Within TASK, V_O with 2 added H near the m-HfO2(001)/a-SiO2 interface (2.5 Å from interface 1 in m-HfO2) (remark: one site in one model; a metastable level in HSE06; the passivant doesn't stay bonded at the defect; its depth differs with its charge; the same calculation in HSE06 missed its lab check) is found to have a height of the +4/+3 charge-state transition level above the valence band maximum of monoclinic HfO2 of 2.53 eV and a height of the +3/+2 charge-state transition level above the valence band maximum of monoclinic HfO2 of 0.60 eV.